An In atom (with a share of the trapped electrons; neighbours O at 2.15, 2.16 and 2.20 Å; nearest metal In at 2.88 Å; 2.01 Å from the defect) at an O vacancy with one H 2.8 Å away (charge -1; as H on metal; the missing O was bonded to 3 In; the metals nearest to the vacant site are In at 1.9 Å, In at 2.0 Å, In at 2.5 Å, In at 3.1 Å and In at 3.2 Å) in In-Ga-Zn oxide (amorphous, 4:2:3 metal atomic ratio) was studied in r2SCAN meta-GGA (remark: not checked against measurements; a learned potential made the glass; metals trap two of the electrons, and in HSE06 such forms are almost never as stable as charge +1; without the cell's charged background, about 0.2 eV higher per unit of positive charge; with the core hole its sign may differ), where its initial-state In 1s core-level shift (CLS) from the mean In binding energy in the defect-free film equals 0.33 eV and its In 1s binding energy shift in the initial-state approximation, relative to the same atom without the defect equals 0.31 eV.

Within RPBE, Ga2O3 (gallium oxide) (space group No. 167) (corundum-type structure, in tension along [10-10], other stresses relaxed) is found to have a true axial stress σt under 10% tensile strain of 10.9 GPa.

Within PBEsol ΔSCF on r2SCAN+rVV10 geometries, a surface Au atom (bonded to 9 Au, and to Al of the adsorbate; 0.1 Å above the adsorbate-free surface's top heavy atom; one of 2 alike) beside the adsorbed product of the step AlMe3 → AlMe2* + Me* on Au(111) (clean surface) (coverage 0.86 per nm²) (remark: its lab check passed, but had no case like this; the real surface's full reconstruction is left out; the product may have lower forms) is found to have an Au 4f7/2 BE (vs. EF, one-point calibration to experiment) of 83.94 eV and an Au 4f7/2 relative binding energy (substrate line set to zero) of -0.01 eV.

Within TASK on r2SCAN geometries, Zn-substituted InAlP2 (P-4m2, 12.5% of the Al sublattice, dopant concentration 1.4×10²¹ cm⁻³) (ordered alloy, periodic array of neutral dopants, at the undoped r2SCAN lattice, no spin-orbit coupling) (remark: not checked against measurements) is found to have a zone-folding-corrected Fermi velocity ratio vF(doped)/vF(undoped band) of 1.03, a retained spectral weight (unfolded band, Fermi surface) of 75 %, a Zn contribution to the band at the Fermi level of 4.8 % and a projected weight of the undoped band on the atom to be replaced, at the Fermi surface of 0.7 %.

Within binary-encounter-Bethe (BEB) theory on G0W0 levels//ωB97X-D3(BJ), gaseous VBr (name: vanadium monobromide) (remark: not checked against measurements) is found to have an electron-impact total ionization cross section (TICS) at 50 eV of 9.28 Å², an electron-impact total ionization cross section (TICS) at 70 eV of 9.41 Å², an electron-impact total ionization cross section (TICS) at 100 eV of 8.95 Å², an electron-impact total ionization cross section (TICS) at 200 eV of 6.99 Å², an electron-impact total ionization cross section (TICS) at 500 eV of 4.10 Å² and an electron-impact total ionization cross section (TICS) at 1000 eV of 2.49 Å².

Within HSE06 on r2SCAN geometries, an O atom (bonded to 2 Ga and 1 Zn; 3.44 Å from the defect) at two interstitial H from a split H2 (charge 0; as one H on metal and a hydroxyl; the metals nearest to either H are Ga at 1.6 Å, Ga at 2.4 Å, Ga at 2.5 Å, Zn at 2.8 Å and Ga at 3.0 Å) in amorphous Ga-Zn-O with Ga:Zn = 5:1 (remark: such values missed their lab check; a learned potential made the glass) is found to have a C_Q(¹⁷O) of 5.68 MHz.

atomic C adsorbed on Al/Co-terminated CoAl(110) precovered with 6.6 Al(CH3) per nm² (0.91 nm² cell) was studied in RPBE//rev-vdW-DF2 (remark: the same calculation in rev-vdW-DF2 missed its lab check on clean surfaces), where its formation energy relative to CH4(g) and H2(g) equals 2.53 eV and its adsorption energy difference from the bare surface (positive if weaker) equals 0.58 eV.

Within PBEsol (partly with r2SCAN force constants) + T-matrix and Boltzmann transport, Ta on the Al site (Ta_{Al}) in zinc-blende aluminum phosphide (charge +2, no free-carrier scattering, 1e20 defects/cm³) (remark: the same calculation in r2SCAN missed its lab check on dopants that give free carriers; from a small supercell, whose images affect the defect strongly) is found to have a κL (300 K, defect mass perturbation only) of 34.0 W/mK.

Within HISS, Ru on the Cd site (Ru_{Cd}) in zinc-blende cadmium telluride (space group No. 216) (net spin 0 μB at charge +2 and 1 μB at charge +1) (remark: this method missed its lab check) is found to have a charge-state transition level (2+/+) referenced to the VBM of 0.11 eV and a charge-state transition level (2+/+) under the CBM of 1.74 eV.

Within r2SCAN molecular dynamics, one impact of a neutral 25 eV Ne atom on Si(100)-(2×1), with one Cl on each dimer atom (incident along the normal, aimed at a point 0.1 Å from the highest Si atom, on a line that passes 0.75 Å from Cl 1.9 Å above the top and 0.10 Å from Si at the top, slab at 0 K, depths below the host's highest atom, negative above it) (remark: one trajectory, not a mean) is found to have a projectile's kinetic energy 27.2 fs into the simulation of 9.80 eV, a projectile's kinetic energy 36.2 fs into the simulation of 2.42 eV, a projectile's kinetic energy 65 fs into the simulation of 2.61 eV, a projectile's kinetic energy 94.9 fs into the simulation of 0.83 eV, a projectile's kinetic energy 118.9 fs into the simulation of 1.00 eV and a projectile's kinetic energy 160.9 fs into the simulation of 1.04 eV.

Within r2SCAN meta-GGA, an O atom (bonded to 3 In; 2.74 Å from the defect) at interstitial H (charge +1; as a hydroxyl; nearest metals Ga at 2.2 Å, Zn at 2.4 Å, Ga at 2.7 Å, In at 2.8 Å and In at 2.9 Å) in amorphous In-Ga-Zn oxide (In:Ga:Zn = 1:4:1) (remark: such values missed their lab check; a learned potential made the glass) is found to have a C_Q(¹⁷O) of 5.76 MHz and an electric field gradient asymmetry parameter of 0.40.

Within HSE06 on r2SCAN geometries, an H atom (neighbours In at 1.88 Å (which has 5 O), In at 1.94 Å (4 O); nearest O at 2.64 and 2.65 Å) at an O vacancy holding one H (charge +1; as H on metal; the missing O was bonded to 3 In; nearest metals In at 1.9 Å, In at 2.0 Å, In at 2.1 Å, Zn at 3.5 Å and In at 3.5 Å) in amorphous In-Zn oxide (In:Zn = 5:1) (remark: such values missed their lab check, which had only other elements; a learned potential made the glass) is found to have a ²H quadrupole coupling constant C_Q of 0.058 MHz and an electric field gradient asymmetry parameter of 0.08.